The (10-10) surface plane of KRhSe$_2$ (P-3m1, #164) (9.9 Å film) was studied in WC, where its ionization potential equals 3.83 eV.
The (0001) surface plane of NpCl$_3$ (P6$_3$/m, #176) (10.5 Å film) was studied in DFT (r2SCAN), where its ionization potential equals 4.75 eV.
The (10-10) surface plane of Na$_3$Ba$_3$As$_2$Bi (P-62m, #189) (7.1 Å film) was studied in DFT (PBEsol), where its ionization potential equals 2.30 eV.
Co$_\text{Mn}^{0}$ in a sheet of Mn$_2$CoO$_6$ (27-atom cell) was studied in r2SCAN+rVV10 (remark: not the ground state), where its ionization potential equals 8.37 eV.
The (001) surface plane of YScO$_3$ (Pnma, #62) (10.8 Å film) was studied in TM, where its ionization potential equals 5.58 eV.
The (110) surface plane of GaAlNAs (P222$_1$, #17) (10.7 Å film) was studied in HSEsol (remark: doubtful: this k-mesh is coarse for a metal), where its ionization potential equals 5.21 eV.
A nanosheet of Pt$_2$SSe$_2$Te (P2$_1$, #4) (3 layers) was studied in r2SCAN+rVV10 (remark: doubtful), where its ionization potential equals 5.82 eV.
Within hybrid DFT (HSE06), the (110) surface plane of post-perovskite MgGeO$_3$ (8.1 Å film) is found to have an ionization potential of 7.07 eV.
Within SCAN, the (11-20) surface plane of BaVAsO$_6$ (P312, #149) (5.0 Å film) is found to have an ionization potential of 8.02 eV.
Within rev-vdW-DF2, a nanosheet of HfSn$_4$SSe$_9$ (Cm, #8) (2 layers) (remark: doubtful) is found to have an ionization potential of 5.93 eV.
Within DFT (r2SCAN), the (001) surface plane of GaSb (P4$_2$/mnm, #136) (4.3 Å film) is found to have an ionization potential of 5.43 eV. Experiment gives GaSb (F-43m) an ionisation energy of 4.76 eV.
The (10-10) surface plane of Pb$_2$CdSTe$_2$ (P-3m1, #164) (11.3 Å film) was studied in DFT (PBEsol), where its ionization potential equals 4.48 eV.
Within SCAN+rVV10, the (110) surface plane of BaCrO$_4$ (I4$_1$/amd, #141) (11.1 Å film) is found to have an ionization potential of 7.09 eV.
Within DFT (r2SCAN), a nanosheet of NaH$_2$I (P2$_1$/m, #11) (3 layers) is found to have an ionization potential of 6.21 eV.
S$_\text{Se}$ (site 1 of 2) in a sheet of ReSeTe (1 in 12) was studied in SCAN+rVV10 (remark: doubtful), where its ionization potential equals 5.04 eV.
A nanosheet of LiCN$_4$H$_2$O (P-1, #2) (2 layers) was studied in mBEEF, where its ionization potential equals 6.24 eV.
The (010) surface plane of R-Nb$_2$O$_5$ (9.6 Å film) was studied in DFT (PBEsol), where its ionization potential equals 6.29 eV. In experiments on Nb2O5 (phase not stated), the ionisation energy is 7.79 eV.
The (100) surface plane of Li$_3$NbO$_4$ (I4/mmm, #139) (10.2 Å film) was studied in DFT (r2SCAN), where its ionization potential equals 6.39 eV.
Within rVV10, a sheet of SnPtO4 (C2/m) (1 layer) is found to have an ionization potential of 7.51 eV.
A nanosheet of Zr$_2$SSe$_2$Te (Cm, #8) (1 layer) was studied in HSE06+D3(BJ) (remark: doubtful: this k-mesh is coarse for a metal), where its ionization potential equals 5.48 eV.
Within MS0, the (010) surface plane of Ag$_2$SiTe$_3$ (Cc, #9) (13.3 Å film) is found to have an ionization potential of 5.35 eV.
Within hybrid DFT (HSE06), the (110) surface plane of Cs$_2$Zn$_2$STe$_2$ (C2/m, #12) (12.4 Å film) is found to have an ionization potential of 4.21 eV.
Within r2SCAN+rVV10, a nanosheet of CoSb$_2$F$_{12}$ (P-1, #2) (1 layer) is found to have an ionization potential of 8.34 eV.
Within rMS-RPBEl, the (11-20) surface plane of Al$_5$P$_2$Sb$_3$ (R3m, #160) (6.2 Å film) is found to have an ionization potential of 5.09 eV.